Calculated properties

When Si(OSiH3)(OH)2–OSiH3 + H2O (aqueous Si–O cleavage, SiO2 cluster model) (in water alone, 1 additional explicit solvent water, associative mechanism) is calculated with PBE0-D3(BJ)/SMD//B3LYP-D4 (remark: this method missed its lab check), the effective activation Gibbs energy at 25 °C (maximum rise above the lowest preceding minimum, reactants included) is 108.9 kJ/mol and the log10 of the per-bond transition state theory rate in s⁻¹ at 25 °C in pure H2O is -6.3.

When the aqueous cleavage of the Si-Si bond of SiH3-SiH3 (a cluster model of silicon) by F⁻ (associative pathway, 4 additional explicit waters, etchant concentration 1 mol/L) is calculated with r2SCAN-D4/SMD//B3LYP-D4 (remark: this method missed its lab check; rough, as its top isn't a saddle), the effective activation Gibbs energy at 25 °C (maximum rise above the lowest preceding minimum, reactants included) is 89.7 kJ/mol and the log₁₀(k_TST/s⁻¹) per bond (25 °C, [etchant] = 1 M) is -2.9.

We ran r2SCAN-D4/SMD//B3LYP-D4 on the aqueous cleavage of the Hf-O bond of Hf(OH)3-OAl(OH)2(H2O) (a cluster model of doped or mixed HfO2) by water (3 further explicit waters, in pure water, hydrolysis) (remark: this method missed its lab check; the metal has fewer neighbors than in many solids, so may react far more easily than its film; the metal may hold too few waters; ωB97M-V's barriers on metals are below measured ones; forms with a further bridge, which can be much lower, were left out) and found that its effective activation Gibbs energy at 25 °C (maximum rise above the lowest preceding minimum, reactants included) is 50.5 kJ/mol and its log10 of the per-bond transition state theory rate in s⁻¹ at 25 °C in pure H2O is 4.0.

When OH⁻-induced splitting of TaO(OH)2-OTaO(OH)2 (Ta2O5 model cluster) at its Ta–O bond under aqueous conditions (hydrolysis reaction, 2 additional explicit waters, etchant concentration 1 mol/L) is calculated with LC-ωPBE-D3(BJ)/SMD//B3LYP-D4 (remark: this method missed its lab check; rough, as its top isn't a saddle; the metal has fewer neighbors than in many solids, so may react far more easily than its film; the metal may hold too few waters; ωB97M-V's barriers on metals are below measured ones; forms with a further bridge, which can be much lower, were left out), the effective activation Gibbs energy at 25 °C (maximum rise above the lowest preceding minimum, reactants included) is 47.9 kJ/mol and the log₁₀(k_TST/s⁻¹) per bond (25 °C, [etchant] = 1 M) is 4.4.

We ran LC-ωPBE-D3(BJ)/SMD//B3LYP-D4 on H2O2-induced W–N bond breaking without O–O dissociation at an oxidized tungsten nitride surface in water (cluster model: WO2(OH)-NHWO2OH) (pathway with the entering group first bound to the metal, at 1 M etchant with 3 more explicit waters) (remark: this method missed its lab check; the metal has fewer neighbors than in many solids, so may react far more easily than its film; the metal may hold too few waters; ωB97M-V's barriers on metals are below measured ones; forms with a further bridge, which can be much lower, were left out) and found that its largest free energy barrier at 25 °C measured from the reactants or any preceding on- or off-pathway minimum is 35.0 kJ/mol and its log₁₀(k_TST/s⁻¹) per bond (25 °C, [etchant] = 1 M) is 6.7.

When OH⁻-induced splitting of Ti(OH)F2-OTi(OH)3 (TiO2 model cluster) at its Ti–O bond under aqueous conditions (hydrolysis reaction, 3 additional explicit waters, etchant concentration 1 mol/L) is calculated with ωB97M-V/SMD//B3LYP-D4 (remark: this method missed its lab check; the metal has fewer neighbors than in many solids, so may react far more easily than its film; the metal may hold too few waters; ωB97M-V's barriers on metals are below measured ones; forms with a further bridge, which can be much lower, were left out), the effective activation Gibbs energy at 25 °C (maximum rise above the lowest preceding minimum, reactants included) is 37.3 kJ/mol and the log₁₀(k_TST/s⁻¹) per bond (25 °C, [etchant] = 1 M) is 6.3.

When the aqueous oxidation of the Si-H bond of Si(CH3)3-H (a cluster model of hydrogen-rich SiC or SiCO) by HO2⁻ (multistep oxidation in 1 M etchant with 3 extra explicit solvent waters) is calculated with LC-ωPBE-D3(BJ)/SMD//B3LYP-D4 (remark: this method missed its lab check), the effective activation Gibbs energy at 25 °C (maximum rise above the lowest preceding minimum, reactants included) is 135.8 kJ/mol and the log₁₀(k_TST/s⁻¹) per bond (25 °C, [etchant] = 1 M) is -11.0.

When Si–H bond oxidation in SiH(OH)2-H by aqueous peracetic acid (PAA) (extra explicit H2O: 3, etchant: 1 mol/L, path: alternative to lowest found, mechanism: multistep oxidation) is calculated with LC-ωPBE-D3(BJ)/SMD//B3LYP-D4 (remark: this method missed its lab check), the effective activation Gibbs energy at 25 °C (maximum rise above the lowest preceding minimum, reactants included) is 120.3 kJ/mol.

We ran r2SCAN-D4/SMD//B3LYP-D4 on the aqueous oxidation of the Si-Si bond of Si(SiH3)2F-SiH3 (a cluster model of silicon) by ClO⁻ (3 further explicit waters, etchant at 1 mol/L, multistep oxidation) (remark: this method missed its lab check; rough, as its top isn't a saddle; only the oxidant's O transfer was searched, and its Cl transfer may be much faster) and found that its effective activation Gibbs energy at 25 °C (maximum rise above the lowest preceding minimum, reactants included) is 35.5 kJ/mol and its log₁₀(k_TST/s⁻¹) per bond (25 °C, [etchant] = 1 M) is 6.6.

When the NH3-assisted oxidation by H2O2 in water of the Ge-Si bond in a GeH(SiH3)2-SiH3 cluster representing SiGe (alternative pathway (not the lowest found), stepwise oxidation, +3 explicit H2O, 1 M etchant preassociated) is calculated with PBE0-D3(BJ)/SMD//B3LYP-D4 (remark: this method missed its lab check; ωB97M-V's barriers for Ge and SiGe are far above those from measured etch rates), the effective activation Gibbs energy at 25 °C (maximum rise above the lowest preceding minimum, reactants included) is 81.5 kJ/mol.

We ran PBE0-D3(BJ)/SMD//B3LYP-D4 on the In-As hydrolysis step in acidic wet etching of InAs (modeled by the In(OH)2(H2O)-AsH2 cluster) with aqueous H3O⁺ (hydrolysis reaction, 4 additional explicit waters, etchant concentration 1 mol/L) (remark: this method missed its lab check; the metal has fewer neighbors than in many solids, so may react far more easily than its film; the metal may hold too few waters; ωB97M-V's barriers on metals are below measured ones) and found that its effective activation Gibbs energy at 25 °C (maximum rise above the lowest preceding minimum, reactants included) is 84.9 kJ/mol and its log₁₀(k_TST/s⁻¹) per bond (25 °C, [etchant] = 1 M) is -2.1.

When Mo-O bond breaking by F⁻(aq) in MoO3 modeled as a MoO2(OH)-OMoO2OH cluster (no additional explicit waters, 1 M etchant, path with the incoming group binding the metal first) is calculated with ωB97M-V/C-PCM//B3LYP-D4 (remark: this method missed its lab check; the vibrations don't confirm a saddle; the metal has fewer neighbors than in many solids, so may react far more easily than its film; the metal may hold too few waters; with so few waters the barrier may be far off; ωB97M-V's barriers on metals are below measured ones; forms with a further bridge, which can be much lower, were left out), the effective activation Gibbs energy at 25 °C (maximum rise above the lowest preceding minimum, reactants included) is 24.1 kJ/mol and the log₁₀(k_TST/s⁻¹) per bond (25 °C, [etchant] = 1 M) is 8.6.

We ran ωB97M-V/C-PCM//B3LYP-D4 on the aqueous cleavage of the Ge-Si bond of Ge(SiH3)2(OH)-SiH3 (a cluster model of SiGe) by acid hydrolysis with H3O⁺ (3 further explicit waters, etchant at 1 mol/L, direct path with no adduct) (remark: this method missed its lab check; probably too high, as the hydronium must stay beside the bond; ωB97M-V's barriers for Ge and SiGe are far above those from measured etch rates) and found that its effective activation Gibbs energy at 25 °C (maximum rise above the lowest preceding minimum, reactants included) is 188.6 kJ/mol and its log₁₀(k_TST/s⁻¹) per bond (25 °C, [etchant] = 1 M) is -20.2.

We ran PBE0-D3(BJ)/SMD//B3LYP-D4 on the aqueous oxidation of the Si-Ge bond of Si(GeH3)2(OH)-GeH3 (a cluster model of SiGe) by H2O2 with F⁻ (3 further explicit waters, etchant at 1 mol/L, its parts already together, an alternative to the lowest path found, multistep oxidation) (remark: this method missed its lab check; rough, as a constrained structure stands in for a saddle; ωB97M-V's barriers for Ge and SiGe are far above those from measured etch rates) and found that its effective activation Gibbs energy at 25 °C (maximum rise above the lowest preceding minimum, reactants included) is 82.3 kJ/mol.

When the aqueous oxidation of the SiF2-Si back bond at an edge site of an H-capped Si10 cluster modelling silicon (100), by H2O2 with HF (extra explicit H2O: 3, etchant: 1 M and preassociated, oxidation: multistep) is calculated with ωB97M-V/SMD//B3LYP-D4 (remark: this method missed its lab check), the effective activation Gibbs energy at 25 °C (maximum rise above the lowest preceding minimum, reactants included) is 58.6 kJ/mol and the per-bond log10 TST rate (rate in s⁻¹) for 1 M preassociated etchant at T = 25 °C is 2.5.

We ran r2SCAN-D4/SMD//B3LYP-D4 on cleavage of the Sn–O bond of SnF3–OSi(OH)3, a molecular model of tin silicate, by HF together with H3O⁺ in water (3 additional explicit water molecules, 1 M pre-associated etchant, alternative to the lowest pathway found, incoming group binds to the metal first) (remark: this method missed its lab check; the metal has fewer neighbors than in many solids, so may react far more easily than its film; the metal may hold too few waters; ωB97M-V's barriers on metals are below measured ones; forms with a further bridge, which can be much lower, were left out) and found that its effective activation Gibbs energy at 25 °C (maximum rise above the lowest preceding minimum, reactants included) is 35.9 kJ/mol.

When aqueous HF/H3O⁺ cleavage of the Ge–Ge bond in GeH(GeH3)(OH)–GeH3, a cluster model for germanium (3 additional explicit water molecules, 1 M preassociated etchant, direct pathway without an adduct, not the lowest pathway found) is calculated with r2SCAN-D4/SMD//B3LYP-D4 (remark: this method missed its lab check; the vibrations don't confirm a saddle; ωB97M-V's barriers for Ge and SiGe are far above those from measured etch rates), the effective activation Gibbs energy at 25 °C (maximum rise above the lowest preceding minimum, reactants included) is 153.3 kJ/mol.

We ran ωB97M-V/C-PCM//B3LYP-D4 on the aqueous cleavage of the Si-O bond of SiF-O at a corner of the cube Si8O12, whose other corners bear H (a cluster model of SiO2) by water (associative route in pure H₂O, 3 explicit waters in addition to the reactants) (remark: this method missed its lab check) and found that its effective activation Gibbs energy at 25 °C (maximum rise above the lowest preceding minimum, reactants included) is 70.4 kJ/mol and its log10 of the per-bond transition state theory rate in s⁻¹ at 25 °C in pure H2O is 0.5.

We ran PBE0-D3(BJ)/SMD//B3LYP-D4 on the aqueous cleavage of the Si-O bond of Si(OH)F2-OH by HF with HCl (3 further explicit waters, etchant at 1 mol/L, its parts already together, associative path) (remark: this method missed its lab check) and found that its effective activation Gibbs energy at 25 °C (maximum rise above the lowest preceding minimum, reactants included) is 42.8 kJ/mol and its per-bond log10 TST rate (rate in s⁻¹) for 1 M preassociated etchant at T = 25 °C is 5.3.

We ran r2SCAN-D4/SMD//B3LYP-D4 on Si–N bond cleavage in Si(CH3)(NH2)2-NHSiH3 (SiCN cluster model) by HF with H3PO4 in aqueous solution (microsolvated by 3 additional H2O, c(preassociated etchant) = 1 mol/L, competing associative path, not the lowest path found) (remark: this method missed its lab check; ωB97M-V's Si-N barriers are far below those from measured etch rates) and found that its effective activation Gibbs energy at 25 °C (maximum rise above the lowest preceding minimum, reactants included) is 45.5 kJ/mol.

We ran r2SCAN-D4/SMD//B3LYP-D4 on the cleavage of the Hf-O bond in HfF3-OSi(OH)3 (a model cluster for Hf silicate) by aqueous HF (microsolvated by 3 additional H2O, etchant at 1 M, associative route (new group binds the metal first), not the lowest identified) (remark: this method missed its lab check; the metal has fewer neighbors than in many solids, so may react far more easily than its film; the metal may hold too few waters; ωB97M-V's barriers on metals are below measured ones; forms with a further bridge, which can be much lower, were left out) and found that its effective activation Gibbs energy at 25 °C (maximum rise above the lowest preceding minimum, reactants included) is 42.3 kJ/mol.

We ran LC-ωPBE-D3(BJ)/SMD//B3LYP-D4 on the aqueous oxidation of the Si-H bond in SiF3-H by H2O2 with NH3 (extra explicit H2O: 3, etchant: 1 M and preassociated, oxidation: multistep) (remark: this method missed its lab check) and found that its largest free energy barrier at 25 °C measured from the reactants or any preceding on- or off-pathway minimum is 108.2 kJ/mol and its per-bond log10 TST rate (rate in s⁻¹) for 1 M preassociated etchant at T = 25 °C is -6.2.

When the aqueous cleavage of the Ga-O bond of Ga(OH)2(H2O)-OIn(OH)2(H2O) (a cluster model of an oxide of In, Ga, Zn or Sn, such as IGZO or ITO) by HF2⁻ (3 further explicit waters, etchant at 1 mol/L, an alternative to the lowest path found, a path on which the metal first binds the new group) is calculated with ωB97M-V/SMD//B3LYP-D4 (remark: this method missed its lab check; the metal has fewer neighbors than in many solids, so may react far more easily than its film; the metal may hold too few waters; ωB97M-V's barriers on metals are below measured ones; forms with a further bridge, which can be much lower, were left out), the effective activation Gibbs energy at 25 °C (maximum rise above the lowest preceding minimum, reactants included) is 40.0 kJ/mol.

When the aqueous cleavage of the Si-N bond of Si(NH2)2-NH in the ring Si(NH2)2NH(SiH2NH)3 (a cluster model of silicon nitride) by F⁻ (3 further explicit waters, etchant at 1 mol/L, associative path) is calculated with ωB97M-V/SMD//B3LYP-D4 (remark: this method missed its lab check; ωB97M-V's Si-N barriers are far below those from measured etch rates), the effective activation Gibbs energy at 25 °C (maximum rise above the lowest preceding minimum, reactants included) is 88.7 kJ/mol, the log₁₀(k_TST/s⁻¹) per bond (25 °C, [etchant] = 1 M) is -2.8 and the log_10 of the second-order transition-state theory rate constant per bond in M⁻¹ s⁻¹ (25 °C, dilute limit) is -2.8.